Calculated properties

When a film, in (100) orientation, of TiNiSi2 (thickness: approx. 8 Å, indexing: ordered cell) is calculated with r2SCAN meta-GGA, the density of states within about 0.2 eV of the Fermi level is 0.402 states/eV per atom.
We ran r2SCAN meta-GGA on the (11-20) face of Ta6C2N in No. 149 (10.8 Å slab) and found that its density of states within about 0.2 eV of the Fermi level is 0.505 states/eV per atom.
When MnBi in P63/mmc is calculated with DFT (PBEsol), the density of states within about 0.2 eV of the Fermi level is 0.510 states/eV per atom, the spin polarisation near the Fermi level is 2.27 % and the largest spin moment on one atom is 3.397 μB. As measured, MnBi (P63/mmc) has an ordered moment of 3.8 μB (powder, for Mn, 293 K, form factor extrapolated to H = 0, neutron diffraction).
We ran r2SCAN meta-GGA on the (100) face of HfZrC in No. 31 (5.0 Å slab) and found that its density of states within about 0.2 eV of the Fermi level is 0.648 states/eV per atom.
We ran DFT (PBE) on the (100) face of CuTiGe in No. 63 (3.8 Å slab) and found that its density of states within about 0.2 eV of the Fermi level is 0.729 states/eV per atom.
When a film, in (110) orientation, of PtNiZn2 (thickness ≈ 9 Å, indexed as {101} in the underlying tetragonal cell) is calculated with r2SCAN meta-GGA, the density of states within about 0.2 eV of the Fermi level is 0.379 states/eV per atom.
When the (100) face of SrCu2Ge2 in No. 139 (6.3 Å slab) is calculated with DFT (PBEsol) (remark: doubtful), the density of states within about 0.2 eV of the Fermi level is 0.527 states/eV per atom.
When the (0001) face of NbW4 in No. 166 (13.9 Å slab) is calculated with DFT (PBE), the density of states within about 0.2 eV of the Fermi level is 0.745 states/eV per atom.